First-principles data

[ωB97M-V//ωB97X-D3(BJ)] gaseous Te(OH)(OMe), name: hydroxo(methoxo)tellurium: Te(5p) character of the attached electron's orbital at the anion's equilibrium geometry = 93 %, O(2p) character of the attached electron's orbital at the anion's equilibrium geometry = 4 %, root-mean-square orbital radius r_rms of the excess electron (relaxed anion) = 1.7 Å
[ωB97M-V//ωB97X-D3(BJ)] gaseous Te(OMe), name: methoxotellurium: Te(5p) character of the attached electron's orbital at the anion's equilibrium geometry = 89 %, O(2p) character of the attached electron's orbital at the anion's equilibrium geometry = 9 %, root-mean-square orbital radius r_rms of the excess electron (relaxed anion) = 1.8 Å
[ωB97M-V//ωB97X-D3(BJ)] gaseous TeMe(SH), name: methyl(sulfanyl)tellurium: Te(5p) character of the attached electron's orbital at the anion's equilibrium geometry = 58 %, S(3p) character of the attached electron's orbital at the anion's equilibrium geometry = 36 %, root-mean-square orbital radius r_rms of the excess electron (relaxed anion) = 2.4 Å
[ωB97M-V//ωB97X-D3(BJ)] gaseous Te(NMe2), name: (dimethylamido)tellurium: Te(5p) character of the attached electron's orbital at the anion's equilibrium geometry = 85 %, N(2p) character of the attached electron's orbital at the anion's equilibrium geometry = 10 %, root-mean-square orbital radius r_rms of the excess electron (relaxed anion) = 1.9 Å
[ωB97M-V//ωB97X-D3(BJ)] gaseous TeOF, name: fluorooxotellurium: Te(5p) character of the attached electron's orbital at the anion's equilibrium geometry = 58 %, O(2p) character of the attached electron's orbital at the anion's equilibrium geometry = 36 %, root-mean-square orbital radius r_rms of the excess electron (relaxed anion) = 1.8 Å
[ωB97M-V//ωB97X-D3(BJ)] gaseous TeMe(SMe), name: (methanethiolato)(methyl)tellurium: Te(5p) character of the attached electron's orbital at the anion's equilibrium geometry = 55 %, S(3p) character of the attached electron's orbital at the anion's equilibrium geometry = 37 %, root-mean-square orbital radius r_rms of the excess electron (relaxed anion) = 2.4 Å
[ωB97M-V//ωB97X-D3(BJ)] gaseous TeH(vinyl), name: hydrido(vinyl)tellurium (remark: the ion is at best metastable): Te(5p) character of the attached electron's orbital at the anion's equilibrium geometry = 33 %, H(1s) character of the attached electron's orbital at the anion's equilibrium geometry = 25 %, C(2p) character of the attached electron's orbital at the anion's equilibrium geometry = 21 %, Te(5s) character of the attached electron's orbital at the anion's equilibrium geometry = 8 %, C(2s) character of the attached electron's orbital at the anion's equilibrium geometry = 6 %, share of the attached electron's orbital in the relaxed anion not accounted for by the isolated atoms' occupied shells = 7 %
[ωB97M-V//ωB97X-D3(BJ)] gaseous TeOCl, name: chlorooxotellurium (remark: a ground state's spin is unsure): Te(5p) character of the attached electron's orbital at the anion's equilibrium geometry = 56 %, O(2p) character of the attached electron's orbital at the anion's equilibrium geometry = 37 %, root-mean-square orbital radius r_rms of the excess electron (relaxed anion) = 1.8 Å
[ωB97M-V//ωB97X-D3(BJ)] gaseous TeH(SiMe3), name: hydrido(trimethylsilyl)tellurium (remark: the ion is at best metastable): Te(5p) character of the attached electron's orbital at the anion's equilibrium geometry = 46 %, H(1s) character of the attached electron's orbital at the anion's equilibrium geometry = 43 %, share of the attached electron's orbital in the relaxed anion not accounted for by the isolated atoms' occupied shells = 9 %, root-mean-square orbital radius r_rms of the excess electron (relaxed anion) = 2.2 Å
[ωB97M-V//ωB97X-D3(BJ)] gaseous TeMe(CF3), name: methyl(trifluoromethyl)tellurium: Te(5p) character of the attached electron's orbital at the anion's equilibrium geometry = 58 %, C(2s) character of the attached electron's orbital at the anion's equilibrium geometry = 16 %, C(2p) character of the attached electron's orbital at the anion's equilibrium geometry = 12 %, F(2p) character of the attached electron's orbital at the anion's equilibrium geometry = 6 %, share of the attached electron's orbital in the relaxed anion not accounted for by the isolated atoms' occupied shells = 8 %, root-mean-square orbital radius r_rms of the excess electron (relaxed anion) = 2.1 Å
[ωB97M-V//ωB97X-D3(BJ)] gaseous Te(OH)2, name: dihydroxotellurium: Te(5p) character of the attached electron's orbital at the anion's equilibrium geometry = 93 %, O(2p) character of the attached electron's orbital at the anion's equilibrium geometry = 5 %, root-mean-square orbital radius r_rms of the excess electron (relaxed anion) = 1.7 Å
[ωB97M-V//ωB97X-D3(BJ)] gaseous Te(CF3)2, name: bis(trifluoromethyl)tellurium: Te(5p) character of the attached electron's orbital at the anion's equilibrium geometry = 44 %, C(2s) character of the attached electron's orbital at the anion's equilibrium geometry = 16 %, C(2p) character of the attached electron's orbital at the anion's equilibrium geometry = 15 %, F(2p) character of the attached electron's orbital at the anion's equilibrium geometry = 11 %, Te(5s) character of the attached electron's orbital at the anion's equilibrium geometry = 7 %, share of the attached electron's orbital in the relaxed anion not accounted for by the isolated atoms' occupied shells = 8 %